Simulation summary

1. isolated slab with 6 metal-atom layers built from bulk ferroelectric Pca21 HfO2 in the (001) orientation, polar c axis, 1×2 supercell, 1 OH⁻ adsorbed on the positive surface and as many H⁺ on the negative surface per 52 Å² cell: HSE06 on r2SCAN+rVV10 geometries (remark: not checked against measurements; includes the effect of the field from its faces' net charge) slab energy in excess of the bulk crystal and free H2O at 0 K, divided by the total area of both surfaces 1.486 J/m2, excess energy over the bulk monoclinic (P21/c) polymorph and free H2O molecules at 0 K 477.4 meV per cation